RePO5 (space group C2/c) by r²SCAN → elastic constant (C44) 61.1 GPa, elastic constant (C55) 39.3 GPa, elastic constant (C66) 39.4 GPa, elastic constant (C15) 2.1 GPa, elastic constant (C25) -1.6 GPa, elastic constant (C35) -1.2 GPa